DFT results

WC predicts that orthorhombic ordered Ta0.5Nb0.5Al3 (Cmmm) (remark: doubtful: it includes the strain energy of another functional's geometry) has a mixing enthalpy with respect to I4/mmm TaAl3 and I4/mmm NbAl3 of -0.990 meV per atom.